1. SrCaCd₄As₄ (C2/m): DFT (PBEsol) formation energy -0.60 eV/atom
2. PdSeS (Pca2₁): r2SCAN+rVV10 (remark: doubtful: it includes the strain energy of another functional's geometry) formation energy -0.35 eV/atom
3. Ni4CuAl5 (P-6m2): DFT (LDA) formation energy -0.43 eV/atom
4. AlW₃ (R-3m): MS2 (remark: doubtful: it includes the strain energy of another functional's geometry) formation energy 0.20 eV/atom
5. SrZn₅ (P6/mmm): DFT (PBEsol) formation energy -0.21 eV/atom
6. CaPbTi₂O₆ (P4/mmm): DFT (r2SCAN) (remark: doubtful: it includes the strain energy of another functional's geometry) formation energy -2.99 eV/atom
7. La₆V₂₃C (Fm-3m): DFT (PBE) formation energy 0.33 eV/atom
8. MnZn4S5 (P3m1): DFT (PBEsol) (remark: doubtful: it includes the strain energy of another functional's geometry) formation energy -0.72 eV/atom
9. Ag₇CuNi₄Sn₄ (Pm): MACE-MPA-0 (machine-learned potential) formation energy 0.02 eV/atom
10. Ge₂InGaTe₅ (P3m1): rev-vdW-DF2 formation energy -0.15 eV/atom
11. Ba₂ZrTiO₆ (P4/mmm): DFT (PBEsol) formation energy -3.27 eV/atom
12. WReS3Se, sheet: DFT (PBEsol) formation energy -0.53 eV/atom
13. AuCu₃In₄ (P2/m): DFT (PBE) formation energy -0.03 eV/atom
14. SiHfCN (P4/mmm): MACE-MPA-0 (machine-learned potential) formation energy -0.33 eV/atom
15. Mn₅Ni₃O₁₂ (Im-3): PBE+U formation energy -1.57 eV/atom
16. Cd3ZnS2Se2 (Cmm2): MACE-MPA-0+D3(BJ) (machine-learned potential) formation energy -0.66 eV/atom
17. FeCoPtNi (Pmmm): SCAN (remark: doubtful: it includes the strain energy of another functional's geometry) formation energy -0.33 eV/atom
18. In₂GaAlSb₄ (Cm): DFT (PBEsol) formation energy -0.08 eV/atom
19. AgCu₂Sn (F-43m): DFT (PBE) formation energy 0.12 eV/atom
20. high quartz (silica): DFT (PBEsol) (remark: doubtful: it includes the strain energy of another functional's geometry) formation energy -2.88 eV/atom [experiment: SiO2 (alpha quartz, P3121): formation enthalpy -910.94 kJ/mol]
21. CuIn2Sn2 (I4/mmm): PET-OMAD-S (machine-learned potential) formation energy 0.05 eV/atom
22. CrNbN₂ (P4/mmm), FM ordering: DFT (PBEsol) formation energy -0.88 eV/atom
23. Ga₂S₂Te (I4/mmm): WC (remark: doubtful: it includes the strain energy of another functional's geometry) formation energy -0.11 eV/atom
24. CuAlSSe (Cc): SCAN (remark: doubtful: it includes the strain energy of another functional's geometry) formation energy -0.86 eV/atom